Computed values

cobalt aluminum silicide CoAlSi [P21/m] by r²SCAN -> formation energy from the elements -0.4 eV per atom
intermetallic CoOs3 [P63/mmc] by r²SCAN -> formation energy from the elements 0.1 eV per atom
Sr17Cu18AuP18 [C2] by HSE06 -> formation energy from the elements -0.9 eV per atom
ThRhSn [P-62m] by r²SCAN -> formation energy from the elements -1.0 eV per atom